DFT results

formula & symmetry & case & method & remark & result \\
\hline
CdZn7S6Se2 & P1 & neutral Zn vacancy (site 5 of 7), 32-atom cell, from the pure elements & r2SCAN+D3(BJ)-ATM & doubtful: it includes the strain energy of another functional's geometry & ΔE$_f$ 3.85 eV \\
ordered Zr$_{0.5}$Ti$_{0.5}$Zn$_2$ & F$\bar{4}$3m & Zn-site Ni (NiZn), 1/16 substitution & GGA-PBEsol & doubtful & net μ$_{spin}$ per cell 8.351 μ_B \\
MoAs$_2$ & C2/m & (110) slab, 6.1-Å-thick slab & r²SCAN & - & electron work function 4.80 eV \\
NaTlCdTe2 & C2/m & neutral Tl vacancy, 30-atom cell & SOGGA & - & theoretical largest energy gap near the Fermi level 1.085 eV; theoretical energy separation between the highest filled and lowest empty states 0.000 eV \\
HCoOCl & P63mc & (11-20) surface, 4.9 Å film & HSE06 & - & theoretical E$_{gap}$ 3.89 eV \\
MgCa$_2$PAs & Cmc2$_1$ & - & GGA-PBEsol & - & theoretical E$_{gap}$ 1.24 eV \\
Sb$_2$OS$_2$ & P4/nmm & - & HSE12 & - & 50th-percentile optical transition energy 2.304 eV \\
EuMg2Sb2 & No. 164 & neutral interstitial krypton atom (Kr_i), 30 atoms per supercell & GGA-PBEsol & - & density of states N(E) averaged over approximately E$_F$ ± 0.4 eV 1.380 states/eV per atom; spin polarization near the Fermi level 96.90 %; net μ$_{spin}$ per cell 41.99 μ_B; largest single-site spin moment (m$_{max}$) 6.885 μ_B \\
Zn$_4$CdS$_3$Te$_2$ & Imm2 & - & Stillinger-Weber (force field) & - & bulk modulus 80 GPa \\
Cd$_6$S$_2$Se$_3$Te & Pm & neutral Cd self-interstitial (Cd$_{i}$), 24-atom cell, chemical potentials of the pure elements & GGA-PBEsol & - & ΔE$_f$ 2.27 eV \\
Mg2LaAg & F-43m & neutral Mg-on-La antisite, 64-atom cell, from the pure elements & GGA-PBEsol & - & ΔE$_f$ 1.22 eV \\
Cu$_{12}$Sr & C2/m & neutral missing Cu atom (VCu) (14-fold site), supercell size: 26 atoms & GGA-PBEsol & - & density of states N(E) averaged over approximately E$_F$ ± 0.4 eV 0.324 states/eV per atom \\
Mo$_2$Ti$_2$C$_3$ & R$\bar{3}$m & neutral missing C atom (VC) (next to 3 Mo and 3 Ti), 28-atom cell, chemical potentials of the pure elements & HSE06 & doubtful: it includes the strain energy of another functional's geometry & ΔE$_f$ 2.06 eV \\
Ni$_2$PtMo & I4/mmm & (100) slab, 5.6-Å-thick slab & HSE06 & - & density of states N(E) averaged over approximately E$_F$ ± 0.2 eV 0.548 states/eV per atom \\
Pd2NiZn & P4/mmm & Cd substituting for Zn, 1 in 8 & r²SCAN & doubtful: the cells may be in different spin or electronic states, so their differences needn't come from the stated change & ΔE$_{sub}$ 0.33 eV \\
MoTaC$_2$ & P$\bar{3}$m1 & C-site B (BC), 1/18 substitution & r²SCAN & - & a 3.030 Å; c-axis lattice parameter 5.618 Å; average nearest-neighbor distance at the 6-coordinate dopant site 2.277 Å; volumetric strain based on volume per atom 0.713 % \\